First-principles data

- BeO (beryllia) [#186], B4 structure, tensile axis ∥ [0001], uniaxial stress state: r2SCAN d(Be–O) of the most stretched bond at tensile strain ε = 0% 1.653 Å, d(Be–O) of the most stretched bond at tensile strain ε = 1% 1.667 Å, d(Be–O) of the most stretched bond at tensile strain ε = 2.5% 1.688 Å, d(Be–O) of the most stretched bond at tensile strain ε = 5% 1.732 Å, d(Be–O) of the most stretched bond at tensile strain ε = 7.5% 1.789 Å, d(Be–O) of the most stretched bond at tensile strain ε = 8.8% 1.828 Å